Pt$_2$RhZn (space group Pmm2, no. 25) | SevenNet-0 (machine-learned potential) | bulk modulus B 197 GPa
Ba4Tl3InBi3As (space group Cm) | PBEsol | bulk modulus B 30 GPa
LaBiO$_2$Cl$_2$ (space group P4mm, no. 99) | PBEsol | polycrystalline shear modulus in the Voigt-Reuss-Hill approximation 33.43 GPa | Hill-averaged Young's modulus 87.23 GPa | elastic stiffness coefficient c$_{11}$ 139.3 GPa | elastic stiffness coefficient c$_{12}$ 60.39 GPa | elastic stiffness coefficient c$_{13}$ 50.64 GPa
ordered ZnGa$_{0.5}$Al$_{0.5}$ (space group C2/m, no. 12), pressurized to 16 GPa | LDA | calculated VBM–CBM gap 0.0 eV
Ca$_2$SnTe$_3$ (space group P-3m1, no. 164) | r2SCAN | atomic volume 33 Å³ per atom
TiSeTe (space group P6$_3$mc, no. 186) | LDA | density of states within about 0.2 eV of the Fermi energy 0.455 states/eV per atom
2H-metallic silver, shear strain of +4.5% between the [0001] and [11-20] directions | HSE06 | density of states within about 0.2 eV of the Fermi energy 0.252 states/eV per atom | Fermi-surface average of v$_F$ 14.57 10⁵ m/s | E(ε) − E(0) 1.915 meV atom⁻¹ | shear stress component 1.075 GPa
YNi$_2$In (space group R-3m, no. 166) | PBEsol | bulk modulus B 78 GPa
ordered Ba$_{0.25}$Ca$_{0.75}$Al$_2$ (space group P3m1, no. 156) | PBEsol | minimum optical phonon frequency ω$_{min}$ at the Γ point (imaginary modes negative) 97.25 cm^-1 | phonon-limited in-plane resistivity ρ$_{ab}$ at 300 K 25.79 μΩ-cm | ρ$_{ph}$(300 K) along c 44.68 μΩ-cm | electron-phonon coupling parameter 0.433 | conduction-electron mean free path at 300 K 6.076 nm
Cu$_2$InGaSe$_2$Te$_2$ (space group C2, no. 5), +1.5% (001) biaxial strain | PBEsol | E(ε) − E(0) 3.599 meV atom⁻¹ | average in-plane stress (tensile positive) 1.507 GPa
In2AuAg (space group Fm-3m) | HSE06 | density of states within about 0.2 eV of the Fermi energy 0.348 states/eV per atom
Ca$_2$ZnCd$_3$Ga$_2$Al$_2$ (space group C2, no. 5), shear strain of +2.25% between the [001] and [010] directions | r²SCAN+D4 | density of states within about 0.2 eV of the Fermi energy 0.311 states/eV per atom | E(ε) − E(0) 1.060 meV atom⁻¹ | shear stress component 0.743 GPa
Ga$_5$P$_2$As$_2$Sb (space group R3m, no. 160) | HSE06 | calculated minimum direct band gap 0.518 eV | directionally averaged hole effective mass (harmonic mean) 0.188 m0
BaAg2InSn (space group Imm2) | PBEsol (remark: without LO-TO splitting) | highest-frequency Γ mode without LO–TO splitting 162 cm^-1
Cu2HgZrSe2Te2 (space group Fmm2), -1% biaxial strain in the (100) plane | HSE06 | calculated minimum direct band gap 0.975 eV | E(ε) − E(0) 1.305 meV atom⁻¹ | average in-plane stress (tensile positive) -0.758 GPa
GaBP$_2$ (space group P-4m2, no. 115), +1.6% axial strain along [100] at fixed cross-section | LDA (remark: doubtful: the gap is so narrow that the bands may be crossed or inverted) | calculated minimum direct band gap 0.470 eV